Computed values

[r2SCAN-D4//ωB97X-D3(BJ)] gas-phase dissociative electron attachment e⁻ + Y(NMe2)2(OH) → Y(NMe2)(OH) + NMe2⁻ (remark: not checked against measurements): thermochemical threshold Eth(0 K) = 2.85 eV
[r2SCAN+rVV10//rev-vdW-DF2] Ru(tmm)(CO)2 adsorbed on Al/Ru-terminated RuAl(110), tmm: trimethylenemethane (remark: the same calculation in rev-vdW-DF2 missed its lab check; the slab's lower magnetic state isn't used): formation energy taking Ru(s), CH4(g), H2O(g) and H2(g) as the reference states = 5.73 eV